Computed values

Within RPBE, a (131) slab of MnNi5 (Cmmm) is found to have a ΔE_O (RPBE) of -0.052 eV.
Within r²SCAN+rVV10, the (010) surface of In3AlN4 (Cm) is found to have a surface energy σ of 1.74 J/m².
Within r²SCAN, V4W5Mo2 (C2/m) is found to have a magnetic moment of 0.00 Bohr magnetons per atom.
Within r²SCAN, a (110) slab of Ag2ZnAl (Pmm2) is found to have a work function φ of 4.51 eV.
Within r²SCAN+rVV10, CaSn4Te5 (R-3m) is found to have a shear modulus G of 29 GPa and an E-modulus of 72 GPa.
Cu2InAlSe4 (I-4) was studied in HSEsol, where its average volume per atom equals 22.6 A^3/atom.
K4ZnAs2 (R-3m) was studied in r²SCAN+rVV10, where its shear modulus G equals 8 GPa and its E-modulus equals 21 GPa.
Within HSE06+D3, CaMg2As2 (P-3m1) is found to have a magnetic moment of 0.00 Bohr magnetons per atom.
Within BEEF-vdW, on RPBE's structures, a (010) slab of TiW (Cmmm) (slab: large) is found to have a N adsorption energy (BEEF-vdW) of -2.69 eV, an O adsorption energy (BEEF-vdW) of -2.57 eV and a BEEF-vdW adsorption energy difference (N minus O) of -0.13 eV.
Within r²SCAN, a (210) slab of HfCrSi (Pnma) is found to have a work function φ of 4.45 eV.
Within r²SCAN, rutile NbO2 (P42/mnm) (no spin) is found to have a ΔEf of -2.74 eV atom⁻¹. As measured, NbO2 (tetragonal, TiO2 type, P42/mnm) has a formation enthalpy of -190.9 kcal/mol, or -2.759 eV/atom (298 K).
kesterite Ag2ZnGeS4 (I-4) was studied in HSE06 with spin-orbit coupling where it matters, averaged at 300 K, over all directions, where its average effective mass of holes with the HSE06 hybrid functional equals 1.01 m₀.